- CrXeF₆ [P2₁/c, #14]: r2SCAN+U+rVV10 formation energy from the elements -1.9 eV/atom
- Ba₂CaBr₆ [I4/m, #87]: r2SCAN+rVV10 V/N 33 Å³ per atom
- Sr₂TiO₃F₂ [P4/nmm, #129]: DFT (r2SCAN) magnetic moment per atom 0.0 μ_B/atom
- Na₃Li₂Mn₆P₆ [Cmm2, #35]: DFT (r2SCAN) V/N 18 Å³ per atom
- ordered Hg₀.₈Cd₀.₂O [C2, #5]: DFT (r2SCAN) high-frequency dielectric constant ε∞ (r2SCAN) 5.75
- NiBeB [Cmcm, #63]: DFT (r2SCAN) formation energy from the elements -0.2 eV/atom
- Zr3AlN [Cmcm]: DFT (r2SCAN) formation energy from the elements -1.1 eV/atom
- ZnAl₄TcS₈ [Pmn2₁, #31]: r2SCAN+rVV10 density 3.53 g cm⁻³, energy above the convex hull of competing phases 59 meV per atom, cohesive energy (E_coh) 4.50 eV/atom
- UNiSn [F-43m, #216]: DFT (r2SCAN) largest local moment 1.94 μ_B, saturation magnetization 0.00 T, Fermi-level spin polarization magnitude 0.0 %, energy gain of the FM state over the most stable alternative spin configuration -27.5 meV per magnetic atom
- chromium arsenate (CrAsO₄) [P2₁/c, #14]: DFT-PBE computed minimum vertical gap between the valence and conduction bands 0.87 eV
- ScThS₃ [Cmcm, #63]: r2SCAN+rVV10 density 5.83 g cm⁻³, energy above the convex hull of competing phases 20 meV per atom, cohesive energy (E_coh) 6.24 eV/atom, total DOS at the Fermi energy 0.28 per eV per atom
- RbPt₂S₃ [R-3m, #166]: r2SCAN+rVV10 elastic shear modulus 19 GPa, E-modulus 49 GPa
- SrZn₂N₂ [P-3m1, #164]: a fit to the RPA's screening (on r2SCAN's bands) inverse screening radius 1.40 Å⁻¹
- Li₄Be₃Ge₂O₉ [P6₃cm, #185]: r2SCANh computed minimum vertical gap between the valence and conduction bands 7.19 eV, density 4.08 g cm⁻³, energy above the convex hull of competing phases 69 meV per atom
- NaTmO₂ [R-3m, #166]: DFT (r2SCAN) V/N 13 Å³ per atom
- Ra₂BiPaO₆ [C2/m, #12]: DFT (r2SCAN) magnetic moment per atom 0.0 μ_B/atom